r2SCAN+rVV10 gives triclinic Cd8 Hg3 Re1 Te12 [P1] a formation enthalpy of -0.23 eV atom⁻¹.
DFT-HSE06 predicts that In3AlAs4 [P-43m] has a calculated Eg^dir of 1.04 eV.
r2SCANh predicts that tetragonal O32 Sn1 Ti15 [P-4m2] has a formation enthalpy of -3.26 eV atom⁻¹.
the study of doping limits (r2SCAN, against HSE06's band edges) predicts that orthorhombic Hg1 Mg1 Se2 [Pmn21] has an n-type pinning energy below the CBM of -0.426 eV and a VBM-referenced Fermi energy at the hole-doping limit of 0.10 eV.